Formula; Space group; Case; Method; Remark; Result
alpha-Tl2Te2O5; -; neutral Tl monovacancy, in the thallium-rich limit, 4e position at fractional coordinates 0.27, 0.55, 0.01; r²SCAN+rVV10; -; defect formation energy 2.39 eV
Sr3ScSb3; P21/c; (010) surface, ending in Sb over Sr, half a plane of Sr, half a plane of Sr and ScSb2, from the bulk band edges; hybrid DFT (HSE06); -; electron affinity χ 2.35 eV
KSn2Cl5; I4/mcm, no. 140; (001) surface, outermost layer a half-occupied layer of Sn2Cl, subsurface 2 Cl; r²SCAN+rVV10; -; "outward shift δz of outer Sn atoms with respect to mid-slab -0.17 angstrom; outward shift δz of outer Cl atoms with respect to mid-slab 0.62 angstrom"
Ti4Zn3Ga; Pmmm, no. 47; (100) surface, outermost layer 4 Ti, subsurface Zn3Ga; DFT (r2SCAN); -; WF 4.00 eV
Ti6PdSb; Pm-3; (111) surface, ending in half a plane of Sb over 3 Ti; DFT (r2SCAN); -; outward shift δz of outer Sb atoms with respect to mid-slab 0.05 angstrom
CuAlSeS; I212121, no. 24; (101) surface, outermost layer S, subsurface Al, from the bulk band edges; DFT (r2SCAN); -; electron affinity χ 3.93 eV
AlN; -; Be substituting for Al, at the chemical potential limit most favorable to the defect; r²SCAN with HSE06 band edges; further charges may be stable; "ΔE_f(q = 0) with the Fermi energy at the VBM 2.47 eV; ΔE_f(q = -1) with the Fermi energy at the VBM 3.75 eV"
MnPd2O6; P-31m; (0001) surface, ending in 3 O over MnPd2, from the bulk band edges; hybrid DFT (HSE06); -; ionisation energy 8.94 eV
Ti2Pd2InBi; I-42d, no. 122; (001) surface, outermost layer a half-occupied layer of Pd, subsurface Ti2InBi; DFT (r2SCAN); -; half the trace of the surface stress tensor (tensile positive) 1.9 N/m
BaSr2FeO5; Immm; (013) surface, ending in FeO over O; DFT (r2SCAN); -; WF 4.01 eV
CdSe0.114Te0.886; F-43m, no. 216; statistically disordered mixed crystal; r²SCAN+rVV10; -; "mean nearest-neighbour Cd–Te distance 2.82 angstrom; mean nearest-neighbour Cd–Se distance 2.67 angstrom"
monoclinic Dy2O3; C2/m, no. 12; (100) surface, outermost layer a half-occupied layer of O, subsurface DyO, from the bulk band edges; DFT (r2SCAN); 4f levels left out; electron affinity χ 2.00 eV